When double perovskite TiMgLa$_{2}$O$_{6}$ is calculated with PBEsol, the beta is 125.16 °.